{"formula": "Sc6CrO12", "sg": "R-3", "xc": "DFT-r2SCAN", "ΔE_f [eV/atom]": -3.33}
{"formula": "Y4In2CN", "sg": "P-3m1, no. 164", "xc": "DFT-r2SCAN", "ΔE_f [eV/atom]": -0.86}
{"formula": "Mn2Pt6B", "sg": "Fm-3m, no. 225", "xc": "DFT-r2SCAN", "ΔE_f [eV/atom]": -0.53}
{"formula": "MnAs4", "sg": "C2/m, no. 12", "xc": "DFT-r2SCAN", "ΔE_f [eV/atom]": -0.10}